Simulation summary

According to PBEsol+SOC, Na<sub>Ag</sub> in cubic Pd<sub>2</sub>AgTe<sub>4</sub> (space group Fd-3m, cubic) (1 in 8) (remark: doubtful) has a substitutional energy of -0.6 eV.